Bi3 K1 Li2 S6 in C2/m was studied in r²SCAN shifted to the HSE06 gap, where its n∞ equals 2.82, its high-frequency dielectric constant ε∞ equals 7.96, its refractive index at 589 nm equals 3.16, its birefringence Δn at long wavelengths equals 0.239, its birefringence at 589 nm equals 0.341 and its threshold energy for direct absorption of 1 per micrometer equals 2.50 eV. Hf2ON2 in P21/m was studied in r²SCAN shifted to the HSE06 gap, where its n∞ equals 2.60, its high-frequency dielectric constant ε∞ equals 6.76, its refractive index at 589 nm equals 2.76, its birefringence Δn at long wavelengths equals 0.330, its birefringence at 589 nm equals 0.467 and its threshold energy for direct absorption of 1 per micrometer equals 2.83 eV. Au1 Lu1 S2 in P63/mmc was studied in r²SCAN+rVV10 shifted to the HSE06 gap, where its n∞ equals 2.42, its high-frequency dielectric constant ε∞ equals 5.84, its refractive index at 589 nm equals 2.55, its birefringence Δn at long wavelengths equals 0.310, its birefringence at 589 nm equals 0.354 and its threshold energy for direct absorption of 1 per micrometer equals 3.58 eV. Within r²SCAN+rVV10 shifted to the HSE06 gap, (NH4)2C4O4 in P21/c is found to have a n∞ of 1.76, a high-frequency dielectric constant ε∞ of 3.09, a refractive index at 589 nm of 1.81, a birefringence Δn at long wavelengths of 0.400, a birefringence at 589 nm of 0.457 and an Abbe no. of 19. Within r²SCAN+rVV10 shifted to the HSE06 gap, C8H16Br4S4Sn in Cmcm is found to have a n∞ of 1.95, a high-frequency dielectric constant ε∞ of 3.80, a refractive index at 589 nm of 2.04, a birefringence Δn at long wavelengths of 0.146, a birefringence at 589 nm of 0.184 and a threshold energy for direct absorption of 1 per micrometer of 2.55 eV. Within r²SCAN shifted to the HSE06 gap, O14 S2 Sm2 Te2 Zn1 in P-1 is found to have a n∞ of 1.80, a high-frequency dielectric constant ε∞ of 3.26, a refractive index at 589 nm of 1.83, a birefringence Δn at long wavelengths of 0.080, a birefringence at 589 nm of 0.089 and an Abbe no. of 45. Within r²SCAN+rVV10 shifted to the HSE06 gap, Cl4 Hf1 I2 Tl2 in C2/m is found to have a n∞ of 2.14, a high-frequency dielectric constant ε∞ of 4.59, a refractive index at 589 nm of 2.24, a birefringence Δn at long wavelengths of 0.048, a birefringence at 589 nm of 0.060 and an Abbe no. of 16. CrGa3 in P42/mnm was studied in r²SCAN shifted to the HSE06 gap, where its n∞ equals 4.93, its high-frequency dielectric constant ε∞ equals 24.3, its refractive index at 589 nm equals 4.24, its birefringence Δn at long wavelengths equals 0.145, its birefringence at 589 nm equals 0.896 and its threshold energy for direct absorption of 1 per micrometer equals 1.06 eV. Within r²SCAN shifted to the HSE06 gap + SOC, RbPbI2F in P4/mmm is found to have a n∞ of 2.26, a high-frequency dielectric constant ε∞ of 5.13, a refractive index at 589 nm of 2.53, a birefringence Δn at long wavelengths of 0.632, a birefringence at 589 nm of 0.926 and a threshold energy for direct absorption of 1 per micrometer of 1.15 eV. Within r²SCAN shifted to the HSE06 gap, Ba2 O6 Pr1 Ru1 in C2/m is found to have a n∞ of 2.24, a high-frequency dielectric constant ε∞ of 5.02, a refractive index at 589 nm of 2.37, a birefringence Δn at long wavelengths of 0.027, a birefringence at 589 nm of 0.049 and a threshold energy for direct absorption of 1 per micrometer of 2.98 eV. Within r²SCAN shifted to the HSE06 gap, Mn1 Np1 O8 Sc2 in Cmmm is found to have a n∞ of 2.33, a high-frequency dielectric constant ε∞ of 5.43, a refractive index at 589 nm of 2.45, a birefringence Δn at long wavelengths of 0.333, a birefringence at 589 nm of 0.391 and an Abbe no. of 14. As2 Ce1 Li1 Zn1 in P3m1 was studied in r²SCAN shifted to the HSE06 gap, where its n∞ equals 3.23, its high-frequency dielectric constant ε∞ equals 10.4, its refractive index at 589 nm equals 3.81, its birefringence Δn at long wavelengths equals 0.039, its birefringence at 589 nm equals 0.056 and its threshold energy for direct absorption of 1 per micrometer equals 1.40 eV. Within r²SCAN shifted to the HSE06 gap, Li1 Ru1 Sb1 Zr1 in F-43m is found to have a n∞ of 4.00, a high-frequency dielectric constant ε∞ of 16.0, a refractive index at 589 nm of 4.93, a threshold energy for direct absorption of 1 per micrometer of 2.46 eV, a computed blueshift of the absorption onset from the bandgap of 0.56 eV and a threshold energy for direct absorption of 10 per micrometer of 2.50 eV. CsScGeSe3 in P21/m was studied in r²SCAN+rVV10 shifted to the HSE06 gap, where its n∞ equals 2.70, its high-frequency dielectric constant ε∞ equals 7.29, its refractive index at 589 nm equals 3.33, its birefringence Δn at long wavelengths equals 0.505, its birefringence at 589 nm equals 1.623 and its threshold energy for direct absorption of 1 per micrometer equals 1.66 eV. In1 La1 Mn1 Se3 in P21/m was studied in r²SCAN+rVV10 shifted to the HSE06 gap, where its n∞ equals 2.79, its high-frequency dielectric constant ε∞ equals 7.81, its refractive index at 589 nm equals 3.17, its birefringence Δn at long wavelengths equals 0.064, its birefringence at 589 nm equals 0.148 and its threshold energy for direct absorption of 1 per micrometer equals 2.36 eV. Within r²SCAN+rVV10 shifted to the HSE06 gap, Cd1 Ce1 Cs1 S3 in Cmcm is found to have a n∞ of 2.00, a high-frequency dielectric constant ε∞ of 4.00, a refractive index at 589 nm of 2.05, a birefringence Δn at long wavelengths of 0.086, a birefringence at 589 nm of 0.096 and an Abbe no. of 30. Within r²SCAN+U shifted to the HSE06 gap, PbV(PO4)2 in C2/m is found to have a n∞ of 1.93, a high-frequency dielectric constant ε∞ of 3.72, a refractive index at 589 nm of 1.99, a birefringence Δn at long wavelengths of 0.141, a birefringence at 589 nm of 0.169 and an Abbe no. of 20. CuMg3Cl8 in C2/m was studied in r²SCAN+rVV10 shifted to the HSE06 gap, where its n∞ equals 1.76, its high-frequency dielectric constant ε∞ equals 3.09, its refractive index at 589 nm equals 1.81, its birefringence Δn at long wavelengths equals 0.102, its birefringence at 589 nm equals 0.132 and its Abbe no. equals 12. O6 Pa1 Tl1 W1 in Imma was studied in r²SCAN shifted to the HSE06 gap, where its n∞ equals 2.14, its high-frequency dielectric constant ε∞ equals 4.57, its refractive index at 589 nm equals 2.22, its birefringence Δn at long wavelengths equals 0.018, its birefringence at 589 nm equals 0.019 and its Abbe no. equals 18. Na2 P1 Rb1 S4 in P-421c was studied in r²SCAN+rVV10 shifted to the HSE06 gap, where its n∞ equals 1.98, its high-frequency dielectric constant ε∞ equals 3.92, its refractive index at 589 nm equals 2.04, its birefringence Δn at long wavelengths equals 0.027, its birefringence at 589 nm equals 0.030 and its Abbe no. equals 24. As1 Ba2 Cd1 P1 in Cmc21 was studied in r²SCAN+rVV10 shifted to the HSE06 gap, where its n∞ equals 2.99, its high-frequency dielectric constant ε∞ equals 8.96, its refractive index at 589 nm equals 3.64, its birefringence Δn at long wavelengths equals 0.006, its birefringence at 589 nm equals 0.259 and its threshold energy for direct absorption of 1 per micrometer equals 1.49 eV. CuMg2Co3O8 in R3m was studied in r²SCAN+U shifted to the HSE06 gap, where its n∞ equals 2.95, its high-frequency dielectric constant ε∞ equals 8.72, its refractive index at 589 nm equals 1.58, its birefringence Δn at long wavelengths equals 0.404, its birefringence at 589 nm equals 0.518 and its threshold energy for direct absorption of 1 per micrometer equals 1.38 eV. Within r²SCAN shifted to the HSE06 gap, Cs1 Mg2 O10 P3 in Pbcn is found to have a n∞ of 1.54, a high-frequency dielectric constant ε∞ of 2.36, a refractive index at 589 nm of 1.55, a birefringence Δn at long wavelengths of 0.011, a birefringence at 589 nm of 0.012 and an Abbe no. of 81. Within r²SCAN shifted to the HSE06 gap, La2 O6 Ru1 Zn1 in R-3 is found to have a n∞ of 2.40, a high-frequency dielectric constant ε∞ of 5.78, a refractive index at 589 nm of 4.05, a birefringence Δn at long wavelengths of 0.001, a birefringence at 589 nm of 0.480 and a threshold energy for direct absorption of 1 per micrometer of 2.08 eV. scandium zirconate in P-1 was studied in r²SCAN shifted to the HSE06 gap, where its n∞ equals 2.05, its high-frequency dielectric constant ε∞ equals 4.22, its refractive index at 589 nm equals 2.09, its birefringence Δn at long wavelengths equals 0.033, its birefringence at 589 nm equals 0.036 and its Abbe no. equals 40. I6 In2 K1 Pm1 in R3 was studied in r²SCAN+rVV10 shifted to the HSE06 gap, where its n∞ equals 2.13, its high-frequency dielectric constant ε∞ equals 4.55, its refractive index at 589 nm equals 2.28, its birefringence Δn at long wavelengths equals 0.056, its birefringence at 589 nm equals 0.087 and its Abbe no. equals 9.3. Bi1 F8 Na1 Zn2 in Cmmm was studied in r²SCAN shifted to the HSE06 gap + SOC, where its n∞ equals 1.60, its high-frequency dielectric constant ε∞ equals 2.56, its refractive index at 589 nm equals 1.62, its birefringence Δn at long wavelengths equals 0.027, its birefringence at 589 nm equals 0.027 and its Abbe no. equals 35. C10H10N12NiO2 in P21/c was studied in r²SCAN+rVV10 shifted to the HSE06 gap, where its n∞ equals 1.80, its high-frequency dielectric constant ε∞ equals 3.25, its refractive index at 589 nm equals 1.85, its birefringence Δn at long wavelengths equals 0.471, its birefringence at 589 nm equals 0.521 and its Abbe no. equals 25. C11H9CdN7O4 in P-1 was studied in r²SCAN+rVV10 shifted to the HSE06 gap, where its n∞ equals 1.80, its high-frequency dielectric constant ε∞ equals 3.25, its refractive index at 589 nm equals 1.85, its birefringence Δn at long wavelengths equals 0.378, its birefringence at 589 nm equals 0.423 and its Abbe no. equals 21. Within r²SCAN+rVV10 shifted to the HSE06 gap, Br2 S2 Zr1 in P-1 is found to have a n∞ of 2.30, a high-frequency dielectric constant ε∞ of 5.27, a refractive index at 589 nm of 2.44, a birefringence Δn at long wavelengths of 0.080, a birefringence at 589 nm of 0.110 and a threshold energy for direct absorption of 1 per micrometer of 2.36 eV. Within r²SCAN shifted to the HSE06 gap, half-Heusler TiNiPb is found to have a n∞ of 4.71, a high-frequency dielectric constant ε∞ of 22.2, a refractive index at 589 nm of 5.22, a threshold energy for direct absorption of 1 per micrometer of 1.49 eV, a computed blueshift of the absorption onset from the bandgap of 1.04 eV and a threshold energy for direct absorption of 10 per micrometer of 1.49 eV. Within r²SCAN+U shifted to the HSE06 gap, Ca1 Mn3 O13 P3 in P21/m is found to have a n∞ of 1.88, a high-frequency dielectric constant ε∞ of 3.52, a refractive index at 589 nm of 1.97, a birefringence Δn at long wavelengths of 0.174, a birefringence at 589 nm of 0.244 and a threshold energy for direct absorption of 1 per micrometer of 2.51 eV.